{"compound": "FeNi3Al4", "space_group": "P4/mmm", "system": "+2.4% biaxial strain in the (100) plane", "method": "PET-OMAD-S (machine-learned potential)", "volume [Å³ per atom]": 11.8}